Calculated properties

Q: What does HSE06 on r2SCAN geometries give for an In atom (bonded to 6 O at 2.05 to 2.42 Å) in amorphous InGaZnO4 of low density (5.53 g/cm³) (defect-free, quenched sample 5) (remark: such values missed their lab check, which had only other elements; a learned potential made the glass)?
A: The ¹¹⁵In NQCC (C_Q) is 179 MHz.